Q: What does r2SCAN+rVV10 give for 2H-LiTaS2?
A: The density is 6.75 g/cm³, the energy above competing phases is -55 meV/atom and the cohesive energy is 5.49 eV/atom.

Q: What does DFT (r2SCAN) give for Mg7Al22O40 (Cm)?
A: The density is 3.61 g/cm³, the energy above competing phases is 41 meV/atom and the cohesive energy is 6.19 eV/atom.

Task: estimate the r2SCAN+U result for Mn3OF5 (C2/m, no. 12).
Answer: density 4.08 g/cm³ and energy above competing phases 21 meV/atom

Q: What does DFT (r2SCAN) give for LiCu6 (R-3, no. 148)?
A: The density is 7.99 g/cm³, the energy above competing phases is 9 meV/atom, the cohesive energy is 3.57 eV/atom and the states at Fermi level is 0.28 per eV per atom.

Q: What does DFT (r2SCAN) give for Ag3Au5 (Cmmm, no. 65)?
A: The density is 15.61 g/cm³, the energy above competing phases is 1 meV/atom, the cohesive energy is 3.28 eV/atom and the states at Fermi level is 0.25 per eV per atom.

Q: What does DFT (r2SCAN) give for Sr3Zn3Al2 (Cmcm, no. 63)?
A: The density is 4.10 g/cm³, the energy above competing phases is 19 meV/atom, the cohesive energy is 2.37 eV/atom and the states at Fermi level is 0.49 per eV per atom.

Task: estimate the DFT (r2SCAN) result for HfMo2O6 (P4_2/mnm, no. 136).
Answer: density 7.29 g/cm³, energy above competing phases 115 meV/atom, cohesive energy 6.41 eV/atom and states at Fermi level 0.24 per eV per atom

Q: What does DFT-LDA give for PrNdSb4 (C2/m, no. 12)?
A: The density is 7.66 g/cm³, the energy above competing phases is 0 meV/atom and the states at Fermi level is 0.28 per eV per atom.

Task: estimate the rev-vdW-DF2 result for Pr2NdSi4 (Immm, no. 71).
Answer: density 5.66 g/cm³, energy above competing phases 10 meV/atom and states at Fermi level 0.44 per eV per atom

Q: What does r2SCAN+U give for SrV2(AsO4)2F2 (P1, no. 1)?
A: The density is 4.22 g/cm³ and the energy above competing phases is 36 meV/atom.

Q: What does DFT (r2SCAN) give for Y2IrZn (P21/m)?
A: The density is 8.12 g/cm³, the energy above competing phases is 9 meV/atom, the cohesive energy is 4.90 eV/atom and the states at Fermi level is 0.73 per eV per atom.

Task: estimate the r2SCAN+U result for V8O15 (P-1, no. 2).
Answer: density 4.65 g/cm³, energy above competing phases 3 meV/atom and states at Fermi level 0.06 per eV per atom

Q: What does DFT (r2SCAN) give for Hf2TiC3 (P-3m1)?
A: The density is 10.40 g/cm³, the energy above competing phases is 40 meV/atom, the cohesive energy is 7.72 eV/atom and the states at Fermi level is 0.13 per eV per atom.

Q: What does DFT (r2SCAN) give for YPt5Al2 (I4/mmm)?
A: The density is 14.70 g/cm³, the energy above competing phases is -43 meV/atom, the cohesive energy is 6.10 eV/atom and the states at Fermi level is 0.19 per eV per atom.

Task: estimate the r2SCAN+rVV10 result for Bi3TaO8 (Pc, no. 7).
Answer: density 9.26 g/cm³, energy above competing phases 11 meV/atom and cohesive energy 5.01 eV/atom

Q: What does DFT (r2SCAN) give for Ag2BiO3 (Pnn2)?
A: The density is 8.59 g/cm³, the energy above competing phases is -3 meV/atom and the cohesive energy is 3.38 eV/atom.

Measurements on CaAl2O4 (P21/c) find a density of 2.98 g/cm³ (printed as relative density).
Task: estimate the DFT (r2SCAN) result for CaAl2O4 (P2_1/m, no. 11).
Answer: density 3.63 g/cm³, energy above competing phases -11 meV/atom and cohesive energy 6.27 eV/atom

Task: estimate the DFT (r2SCAN) result for BaAl4O7 (C2/c, no. 15).
Answer: density 3.58 g/cm³, energy above competing phases 17 meV/atom and cohesive energy 6.33 eV/atom

Measurements on CrSi2 (P6222) find a density of 5 g/cm³ (C40, pycnometry).
Task: estimate the DFT (r2SCAN) result for C40 CrSi2 (P6_222, no. 180).
Answer: density 5.17 g/cm³, energy above competing phases 21 meV/atom and cohesive energy 4.52 eV/atom

Measurements on Ba3ZnNb2O9 (P-3m1) find a density of 6.511 g/cm³ (1:2 ordered hexagonal perovskite, theoretical density from lattice parameters).
Task: estimate the DFT (r2SCAN) result for Ba3ZnNb2O9 (P-3m1, no. 164).
Answer: density 6.50 g/cm³, energy above competing phases -24 meV/atom and cohesive energy 6.08 eV/atom

Task: estimate the r2SCAN+rVV10 result for Ga2Ge2O7 (P2_1/c, no. 14).
Answer: density 5.05 g/cm³, energy above competing phases 88 meV/atom and cohesive energy 4.99 eV/atom

Task: estimate the rev-vdW-DF2 result for ThRu2Si2 (I4/mmm, no. 139).
Answer: density 9.45 g/cm³, energy above competing phases -142 meV/atom and states at Fermi level 0.50 per eV per atom

Q: What does r2SCAN+rVV10 give for TcAl3 (Immm, no. 71)?
A: The density is 5.15 g/cm³, the energy above competing phases is 108 meV/atom, the cohesive energy is 4.83 eV/atom and the states at Fermi level is 0.38 per eV per atom.

Task: estimate the r2SCAN+rVV10 result for NaInTe2 (I-42d, no. 122).
Answer: density 4.39 g/cm³, energy above competing phases 23 meV/atom and cohesive energy 2.90 eV/atom